Compound	Symmetry	Case	Method	Remark	Result	lab value
tetragonal Ca₅Mg	P4/mmm, #123	Oᵢ× center, 24-atom cell, Ca-rich	TM	doubtful: it includes the strain energy of another functional's geometry	formation energy -5.32 eV	-
orthorhombic magnesium cyanamide (MgCN₂)	Pnma, #62	(010) face, 8.1 Å film	PBEsol	-	E_vac − E_CBM 1.81 eV	-
delafossite PdCoO₂	R3̄m, #166	Au_Co center, 1 in 7	PBEsol+DMFT	-	maximum dynamically screened moment of a d shell in the paramagnetic state 0.195 μ_B; maximum instantaneous local moment of a d shell 1.040 μ_B	-
orthorhombic Au₂ZnAl₂	Pmmn, #59	-	LDA	doubtful: it includes the strain energy of another functional's geometry	formation enthalpy -0.38 eV atom⁻¹	-
tetragonal Sc₂ZrAlC	P4/mmm, #123	-	MS1	-	density of electronic states g(E) within roughly 0.4 eV on either side of the Fermi level 0.383 states/eV per atom	-
orthorhombic SrCa₂WN₄	Pmn2₁, #31	Ag_Sr center, 1 in 4	r²SCAN+D3(BJ)	-	net magnetic moment of the simulation cell (spin only) 1 μ_B; largest local spin magnetic moment μ_spin 0.215 μ_B	-
monoclinic PtAg₂(100) surface	P2/m, #10	13.8 Å film	HISS	-	density of electronic states g(E) within roughly 0.2 eV on either side of the Fermi level 0.292 states/eV per atom	-
monoclinic Pt₃AgCu₈(001) surface	C2/m, #12	6.4 Å film	r²SCAN	doubtful: the cells may differ in a second way, such as a distortion that only some of them made, so their differences needn't come from the stated change	geometric slab thickness excluding atomic radii 4.381 Å; minimum nearest-neighbour distance 2.535 Å	-
hexagonal BaMo₆Te₆	P6̄, #174	V_Te× center (site 1 of 2), 26-atom cell, from the pure elements	r²SCAN	-	formation energy 2.56 eV	-
monoclinic CaYIr₂Ga	C2, #5	V_Ir× center, 35-atom cell, from the pure elements	r²SCAN+SOC	doubtful: it includes the strain energy of another functional's geometry	formation energy 1.77 eV	-
monoclinic Zn₂SnGeN₄	Pc, #7	-	r²SCAN	-	atomic volume 12.4 A^3/atom	-
AgCl	P42/mnm	(110) surface, 22.5 Å film	HISS	doubtful: the cells may differ in a second way, such as a distortion that only some of them made, so their differences needn't come from the stated change	calculated band gap 3.14 eV	bulk AgCl (rock-salt, Fm-3m): band gap 3.2 eV (300 K, indirect)
IrPdCuGa	F-43m	-	HISS	-	density of electronic states g(E) within roughly 0.2 eV on either side of the Fermi level 0.247 states/eV per atom; average Fermi velocity 7.920 10⁵ m/s	-
Hf5AlSn2	C2/c	neutral Hf vacancy (15-fold site), 32-atom cell	r²SCAN	-	density of electronic states g(E) within roughly 0.4 eV on either side of the Fermi level 0.761 states/eV per atom	-
monoclinic ScHf₂TaC₄	P2/m, #10	Sc_Ta× center, 32-atom cell, from the pure elements	PBEsol	-	formation energy 1.38 eV	-
monoclinic Ti₃Si₅C₈	Pm, #6	V_Ti× center (site 1 of 3), 32-atom cell, from the pure elements	MACE-MPA-0+D3(BJ) (machine-learned potential)	-	formation energy 1.40 eV	-
rhombohedral In₃Se₂S₂	R3m, #160	Inᵢ× center, 28-atom cell	HSE06	-	density of electronic states g(E) within roughly 0.4 eV on either side of the Fermi level 0.131 states/eV per atom	-
rhombohedral PtFeO₂(112̄0) surface	R3̄m, #166	5.6 Å film	HSE06	-	largest local spin magnetic moment μ_spin 4.087 μ_B	-
L12 CrNi₃	-	-	r²SCAN	-	density of electronic states g(E) within roughly 0.4 eV on either side of the Fermi level 1.159 states/eV per atom; spin polarization near EF 64.81 %; largest local spin magnetic moment μ_spin 2.637 μ_B	-
matlockite-type BaFI	P4/nmm	(100) surface, 9.2 Å film	HSE06	-	calculated smallest direct gap 4.583 eV	-
hexagonal ScIr₃B₂	P6/mmm, #191	Mg_Sc center, 11.1% Mg	r²SCAN+SOC	doubtful: the cells may differ in a second way, such as a distortion that only some of them made, so their differences needn't come from the stated change	density of electronic states g(E) within roughly 0.4 eV on either side of the Fermi level 0.310 states/eV per atom	-
tetragonal Pb₂BaBN₃	P4/mmm, #123	-	r²SCAN	-	atomic volume 19.1 A^3/atom	-
trigonal RbGeO₆I(112̄0) surface	P312, #149	5.1 Å film	PBEsol	-	ionization potential (IP) 5.95 eV	-
orthorhombic IrPt₂Zn	Cmmm, #65	Zn_Pt× center, 32-atom cell	r²SCAN	-	density of electronic states g(E) within roughly 0.4 eV on either side of the Fermi level 0.651 states/eV per atom	-